formula	symmetry	system	functional	remark	density of states within about 0.4 eV of the Fermi energy [states/eV per atom]
La1 Pt1 Sn1	P31m	neutral lanthanum vacancy (VLa), 27-atom cell	MGGAC	-	0.371
Au1 Bi1 In1	P3m1	neutral gold on the bismuth site (AuBi) (next to 4 Au, 3 Bi and 3 In), 36-atom cell	r2SCAN	-	0.375
Al2 Ti5 Zn1	C2/m	lead dopant on an aluminum site (PbAl), 1 in 8	r2SCAN	-	0.967
Ti4NbMo3C4	R3m	neutral H interstitial, 24-atom cell	OFR2	-	0.745
Al6 Co3 Ni1 Rh2	Immm	-	HSE06	-	0.321
L12 TaCo₃	Pm-3m	antimony dopant on a cobalt site (SbCo), 1 in 24	PBEsol	-	0.923
Al1 C1 La1 Y2	P4/mmm	neutral carbon vacancy (VC), 40-atom cell	r²SCAN+SOC	-	0.468
Ge5Si2C9	Pm	neutral C vacancy (site 8 of 9), 32-atom cell	HSE06	-	0.154
Al1 Ca2 Sc2 Zn7	Pm	far pair	PBEsol	doubtful: the average over energy may be far from the value at the Fermi level itself, and can even change the other way	0.578
F1 La1 P1 Rh1	P4/nmm	neutral phosphorus on the rhodium site (PRh), 32-atom cell	r2SCAN	-	0.386
As1 Au3 Ba2 Sn4	P-4m2	neutral barium vacancy (VBa), 30-atom cell	r²SCAN+SOC	-	0.420
As1 Pd1 Zr1	P31m	neutral arsenic self-interstitial (Asᵢ), 27-atom cell	r²SCAN+D3(BJ)-ATM	-	0.440